BaFGaSi (P4/nmm, tetragonal) / SCAN+rVV10 / near-Fermi-level density of states (DOS, window half-width ≈ 0.2 eV) 0.126 states/eV per atom
PdNiPtSi2 (Pmc21), +1.2% biaxial strain in the (100) plane / r²SCAN / near-Fermi-level density of states (DOS, window half-width ≈ 0.2 eV) 0.154 states/eV per atom / strain energy per atom 1.921 meV atom⁻¹ / half-trace of the in-plane stress tensor (compression negative) 1.983 GPa